Computed values

GaNbO4 (Cmcm) | vdW-DF-C09 | directional harmonic mean hole mass ⟨1/m_h*⟩⁻¹ 1.473 mₑ
LaNi2Ge (R-3m) | r²SCAN | ΔE_f -0.57 eV atom⁻¹
Sc4S4TeSe (C2/m) | r²SCAN | ΔE_f -2.03 eV atom⁻¹
LuHf3Pd4 (Cm) | r²SCAN | mean bond length at the Lu site for 7-fold coordination 2.867 Å | mean bond length at the Hf site for 7-fold coordination 2.828 Å